Calculated properties

TaWMo (Fmm2, no. 42), (1 0 0) surface plane, 7.9 Å thick layer by LDA (remark: doubtful: it includes the strain energy of another functional's geometry) => surface energy γ 3.9 J/m2
In4AlAs2Sb3 (R3m, no. 160), (11-20) surface plane, 6.8 Å thick layer by PBEsol (remark: doubtful: it includes the strain energy of another functional's geometry) => surface energy γ 0.5 J/m2
Al (Fm-3m), (110) surface, 7.1 Å film by r2SCAN (remark: doubtful: it includes the strain energy of another functional's geometry) => surface energy γ 1.1 J/m2; vs lab value: Al (Fm-3m): mean surface energy = 1.14 J/m² (in ultra high vacuum or helium)
Ti5MoN6 (C2/m, no. 12), (1 0 0) surface plane, 4.5 Å thick layer by BLYP (remark: doubtful: it includes the strain energy of another functional's geometry) => surface energy γ 2.4 J/m2